Computed values

Mo$_{3}$Te$_{2}$Se$_{4}$, 2D form by r²SCAN (remark: doubtful: it includes the strain energy of another functional's geometry) -> E$_{mix}$ (reference: MoTe$_{2}$ and MoSe$_{2}$ sheets of the same type) 7.822 meV atom⁻¹
Mo$_{3}$Te$_{4}$Se$_{2}$, 2D form by Stillinger-Weber (force field) (remark: doubtful: the cell and its end members may not have kept one structure) -> E$_{mix}$ (reference: MoTe$_{2}$ and MoSe$_{2}$ sheets of the same type) 15.99 meV atom⁻¹
Mo3Te5Se, sheet by PW91 (remark: doubtful: it includes the strain energy of another functional's geometry) -> E$_{mix}$ (reference: MoTe$_{2}$ and MoSe$_{2}$ sheets of the same type) 5.931 meV atom⁻¹
Mo$_{3}$TeSe$_{5}$, 2D form by WC (remark: doubtful: the cell and its end members may not have kept one structure) -> E$_{mix}$ (reference: MoTe$_{2}$ and MoSe$_{2}$ sheets of the same type) 6.100 meV atom⁻¹